crystal, symmetry, system, method, remark, result, lab value
CaAgTeI, R-3m, -, B3PW91, -, theoretical smallest direct gap 3.152 eV, -
NbCrP, P-62m, -, r2SCAN, -, energy of formation -0.7 eV per atom, -
NpAsS, P4/nmm, "+1.5% biaxial strain in the (001) plane, other dimensions held", HISS, -, largest spin moment on one atom 3.571 μB, -
Sr₂CrNbO₆, C2/m, ferromagnetic configuration, HSE06, -, largest spin moment on one atom 2.784 μB, -
HfTi₂Cr₂N₅, R-3m, -, HSE06, not the ground state, net moment 0.4 μB per atom, -
Te, C2/c, -, rev-vdW-DF2, doubtful: the gap is so narrow that the bands may be inverted, hole mass (harmonic mean over directions) 0.755 m_e, Te (P3121): hole mass = 0.19 m_e
Pt₃Se₄, C2/m, -, PBEsol, -, volume 20 Å³ per atom, -
sodium bifluoride, R-3m, -, N12, -, shear modulus (Hill average) 12.79 GPa; Young's modulus (Hill average) 34.30 GPa; elastic constant C11 47.96 GPa; elastic constant C12 18.36 GPa; elastic constant C13 28.46 GPa, -